Computed values

Q: What does DFT-r2SCAN give for Nb₇O₁₇ [C2/c]?
A: The incompressibility is 132 GPa.